Simulation summary

- SnSe3 (C2, No. 5): r2SCAN+rVV10 volume 28.5 Å³ per atom